Computed values

crystal  space group  functional  result
SnPd6Zr  No. 123  r²SCAN  modulus of elasticity in shear 73.3 GPa; Young's modulus 193 GPa; transverse contraction ratio 0.32; density 11 g/cc; B 174 GPa; A^U 0.26
UOBr4  I4/m  r2SCAN+rVV10  B/G 1.78; longitudinal sound velocity 2.65 km/s; shear sound velocity 1.50 km/s; mean acoustic wave velocity 1.67 km/s; T_Debye 160 K; κ_L,min 0.32 W/(m·K)
Ga7In5  No. 1  r²SCAN  44 component of the elastic stiffness tensor in Voigt notation 14.3 GPa; 55 component of the elastic stiffness tensor in Voigt notation 17.4 GPa; 66 component of the elastic stiffness tensor in Voigt notation 15.6 GPa; 14 component of the elastic stiffness tensor in Voigt notation 1.9 GPa; 15 component of the elastic stiffness tensor in Voigt notation -1.8 GPa; 16 component of the elastic stiffness tensor in Voigt notation -1.6 GPa
C5H2N4  Pca21  r2SCAN+rVV10 shifted to the HSE06 gap  refractive index at 589 nm for light polarized along a 2.07; refractive index at 589 nm for light polarized along b 2.03; refractive index n_c at 589 nm 1.70